With r2SCAN on r2SCAN+rVV10 geometries, we obtain for a Si atom (in C2H6NSi; bonded to H, N and C, and to O of the surface) of the adsorbed product of the step O-SiH(NMe2)2* → O-SiH(NMeCH2)* + HNMe2 (earlier: SiH(NMe2)3 binds at O-H and loses NMe2 as HNMe2) on amorphous SiO2 with 4.1 OH groups/nm² (surface coverage 0.69 nm⁻²) (remark: one small patch, and a learned potential made the glass; the surface is metastable, as it has a lower form; the product may have lower forms) a ground-state Bader charge of Si of 2.84 e, a final-state partial charge on Si from Bader analysis, including the charge of the core hole of 2.45 e and a gain in QTAIM electron population of the adsorbate due to the core hole (exaggerates the charge transfer) of 0.25. With optB88-vdW//rev-vdW-DF2, we obtain for the TiBr4 + SiI3 → TiBr3 + SiBrI3 reaction with all species adsorbed on Si-terminated TiSi2(111) in the C54 structure (remark: this method puts whole depositions too far uphill) an energy change of the surface reaction, each species adsorbed on its own of 0.90 eV.